First-principles data

ωB97X-D3(BJ) predicts that the reactant complex of the gas-phase abstraction WH2Cp2 + NH2 → WHCp2 + NH3 (doublet) has an entropy at 298 K and 1 bar relative to the separated reactants of -108.7 J/(mol K), a total Hirshfeld charge on the first reactant's atoms of 0.03 e and a net spin population on the first reactant's atoms of 0.01.
ωB97X-D3(BJ) predicts that the exit-channel complex of the protolysis SiCl(CH3)3(g) + N2H4(g) → Si(CH3)3(NHNH2)(g) + HCl(g) (singlet) has an entropy at 298 K and 1 bar relative to the separated reactants of -146.7 J/(mol K) and a total Hirshfeld charge on the first reactant's atoms of -0.22 e.
ωB97X-D3(BJ) predicts that the reactant complex of the gas-phase abstraction AlF3 + SiCl3 → AlF2 + SiCl3F (doublet) has an entropy at 298 K and 1 bar relative to the separated reactants of -142.9 J/(mol K), a Al-Cl distance (additional bond between the two reactants) of 2.38 Å, a Al-Cl Mayer bond order (additional bond between the two reactants) of 0.48, a total Hirshfeld charge on the first reactant's atoms of -0.27 e and a net spin population on the first reactant's atoms of 0.05.
ωB97X-D3(BJ) gives the entrance-channel complex for gas-phase formation of Ta(SiBrF2)Br4 from TaBr5 and SiF2 by insertion (singlet) an entropy at 298 K and 1 bar relative to the separated reactants of -156.7 J/(mol K), a Ta-F distance (additional bond between the two reactants) of 2.18 Å, a Ta-F Mayer bond order (additional bond between the two reactants) of 0.34 and a total Hirshfeld charge on the first reactant's atoms of 0.05 e.
ωB97X-D3(BJ) gives the reactant complex of the gas-phase reaction HCl + Si(NH2)3 → H + SiCl(NH2)3 (doublet; second reactant: a molecular model of a K centre, which is a threefold Si with an unpaired electron; surface modeled: silicon nitride) an entropy at 298 K and 1 bar relative to the separated reactants of -122.5 J/(mol K), a H-N distance (additional bond between the two reactants) of 1.72 Å, a H-N Mayer bond order (additional bond between the two reactants) of 0.13, a total Hirshfeld charge on the first reactant's atoms of -0.14 e and a net spin population on the first reactant's atoms of 0.01.
ωB97X-D3(BJ) gives the entrance-channel complex of the protolysis MoF6(g) + HN(CH3)2(g) → Mo(N(CH3)2)F5(g) + HF(g) (singlet) an entropy at 298 K and 1 bar relative to the separated reactants of -180.9 J/(mol K) and a total Hirshfeld charge on the first reactant's atoms of -0.26 e.
ωB97X-D3(BJ) gives the reactant complex of the gas-phase reaction HfCp2Cl2 + HOSiH2OSiH2OH → Hf(OSiH2OSiH2OH)CpCl2 + CpH (singlet; path: direct proton transfer from the second OH; second reactant: a molecular model of a pair of neighbouring silanols; surface modeled: silica) an entropy at 298 K and 1 bar relative to the separated reactants of -191.5 J/(mol K) and a total Hirshfeld charge on the first reactant's atoms of 0.12 e.
ωB97X-D3(BJ) predicts that the reactant complex for gas-phase abstraction from Al(C2H5)3 by OH to give Al(C2H4)(C2H5)2 and H2O (doublet) has an entropy at 298 K and 1 bar relative to the separated reactants of -124.2 J/(mol K), a Al-O distance (additional bond between the two reactants) of 1.73 Å, a Al-O Mayer bond order (additional bond between the two reactants) of 1.16, a total Hirshfeld charge on the first reactant's atoms of 0.27 e and a net spin population on the first reactant's atoms of 0.97.